First-principles data

| formula | space group | case | theory | result |
|---|---|---|---|---|
| Nb3CN2 | Immm | (001) surface, 18.8 Å film | PET-MAD-S 1.6 (machine-learned potential) | surface energy per unit area 2.0 J/m² |
| CaPd2As2 | - | slab model of the (100) surface, about 9 Å thick (on the ordered crystal's own axes), with Si for the outermost As | DFT-PBEsol | calculated E_gap 0.0 eV |
| Na2Ag3Cl5 | #12 | (010) face, 5.9 Å film | HSEsol | calculated min. direct gap 3.430 eV |
| ZnSiPAs | #160 | - | DFT-PBE | V/N 21 Å3/atom |